Calculated properties

We ran rev-vdW-DF2 on the reaction CH4* → CH3* + H* on Si-terminated tetragonal WSi2(112) precovered with 4.8 CH3 per nm² (slab cell with a surface area of 1.24 nm²) (remark: not checked against measurements) and found that its reaction energy (each species adsorbed separately) is 0.67 eV.
When the etch step *SnCl2 + HCl(g) → *SnCl2-Cl + H (on 1 O) (HCl splitting its H-Cl bond; once the site has reacted with 2 HCl) on bare rutile SnO2(110) (1.29 nm² cell) is calculated with RPBE//r²SCAN+rVV10 (remark: not checked against measurements; a surface atom is also pulled from its site; other bonds change too; sensitive to the slab's thickness; the product isn't quite the equation's), the reaction energy (from the separated reactants to the product) is -1.76 eV.